{"compound": "amorphous-phase InGaZnO4", "system": "O atom (bonded to 1 In, 1 Ga and 1 Zn; to 1 In, 1 Ga and 2 Zn without the defect; 2.68 Å from the defect) at an O vacancy (charge +2; the missing O was bonded to 3 In and 1 Ga; nearest metals Ga at 2.1 Å, In at 2.3 Å, In at 2.4 Å, In at 2.5 Å and Zn at 3.1 Å)", "method": "DFT-r2SCAN", "remark": "such values missed their lab check; a learned potential made the glass; includes a lasting rearrangement of the glass", "¹⁷O quadrupolar coupling constant C_Q [MHz]": 5.55, "quadrupolar asymmetry parameter ηQ": 0.77}